First-principles data

Crystal; Space group; Theory; Real part of the relative permittivity at 633 nm; Absorptive part ε2 of the complex permittivity for 633 nm light
Mo6AlGe; Pm-3; r²SCAN; 5.0; 32
Mn2Fe3Zn; P4/mmm; r²SCAN; -6.5; 24
Pd; I4/mmm; r²SCAN; -18; 14
BaCo2Si2; I4/mmm; r²SCAN; 0.28; 10